Calculated properties

LaSc3As4Se4 (Pm) (+2.25% biaxial strain in the (010) plane) was studied in GGA-PBEsol, where its atomic volume equals 21.1 Å^3/atom.
Within r²SCAN, rhombohedral MgLa2NbO6 (R-3, rhombohedral) is found to have an atomic volume of 12.7 Å^3/atom.